Computed values

When Ni2Sr4O7 (space group Cmce, orthorhombic) is calculated with r2SCAN+U, the shear modulus is 62 GPa and the modulus of elasticity is 156 GPa.
When ClF5 (space group Pnma, orthorhombic) is calculated with r2SCAN meta-GGA, the shear modulus is 2 GPa and the modulus of elasticity is 6 GPa.
When InLiTe2 (space group P-4m2, tetragonal) is calculated with r2SCAN+rVV10, the shear modulus is 12 GPa and the modulus of elasticity is 32 GPa.
We ran r2SCAN meta-GGA on Sr4HfSiO8 (space group Cmmm) and found that its shear modulus is 83 GPa and its modulus of elasticity is 209 GPa.
When FeB (space group Cmcm, orthorhombic) is calculated with r2SCAN meta-GGA, the shear modulus is 180 GPa and the modulus of elasticity is 437 GPa. Experiment gives FeB (Pnma) a Young's modulus of 343 GPa (298 K).
We ran r2SCAN meta-GGA on alpha″-Fe8N and found that its shear modulus is 84 GPa and its modulus of elasticity is 220 GPa.
When GaTi4N2 (space group Cmcm, orthorhombic) is calculated with r2SCAN meta-GGA, the shear modulus is 121 GPa and the modulus of elasticity is 300 GPa.
When MoFe2O6 (space group P2_1/c, monoclinic) is calculated with r2SCAN+U, the shear modulus is 54 GPa and the modulus of elasticity is 140 GPa.
When AlCr3C (space group Pm-3m, cubic) is calculated with r2SCAN meta-GGA, the shear modulus is 138 GPa and the modulus of elasticity is 321 GPa.
We ran r2SCAN+rVV10 on Cd3Tl2Te4 (space group P-3m1, trigonal) and found that its shear modulus is 12 GPa and its modulus of elasticity is 32 GPa.
We ran r2SCAN meta-GGA on Zn4SnGe4As6Te (space group F-43m) and found that its shear modulus is 39 GPa and its modulus of elasticity is 97 GPa.
When GaMn2Mg (space group I4/mmm, tetragonal) is calculated with r2SCAN meta-GGA, the shear modulus is 41 GPa and the modulus of elasticity is 104 GPa.